Calculated properties

wurtzite GaN (P6₃mc, #186), Beᵢ–Al_Ga, charge +2, atom: Be with 3 N at 1.67 to 1.68 Å, 1 Al at 2.24 Å and 5 Ga at 2.26 to 2.59 Å, part of the defect; PBEsol ΔSCF on r2SCAN geometries (remark: such values missed their lab check, which had only other elements); Be 1s core-level binding energy shift relative to substitutional Be on the Ga site in charge state -1: 2.61 eV
ZrSi₂ (Cmcm, #63), Ta hopping between interstitial positions, unit cell chosen so that c < a < b; r²SCAN; Bader charge of Ta in the lowest-energy configuration: 0.16 e; magnetic moment of Ta in the lowest-energy state: 0 μ_B; ground-state relaxation volume: 29.4 Å³; shortest Ta-Si distance in the lowest-energy state: 2.38 Å; shortest Ta-Zr distance in the lowest-energy state: 2.87 Å
WF₆ on clean Ru(101̄0), intact molecule, surface coverage 1.09 nm^-2; rev-vdW-DF2; closest bonding distance of adsorbate W to surface Ru: 2.72 Å
SiO2 on Si(001) (model 3), O atom (bonded to 2 Si at 1.62 to 1.65 Å with an angle of 134°; 3.0 Å from the defect's centre; 1.3 Å into the amorphous SiO2 from the interface) at a Si dangling bond (backed by three Si, a centre of the Pb family) with B in place of the Si (charge 0; 1.2 Å into the Si from the interface) in a stack; PBEsol ΔSCF on HSE06 geometries (remark: atoms' shifts narrowly missed their lab check; one small model of the interface); oxygen 1s binding energy minus its average over the interior of the amorphous SiO₂ lacking the defect: -0.89 eV; initial-state contribution to the O 1s core-level shift relative to the mean line position inside defect-free amorphous SiO₂: -0.06 eV; core-hole screening part of the oxygen 1s XPS peak shift from the mean position inside the defect-free amorphous SiO₂ layer: -0.83 eV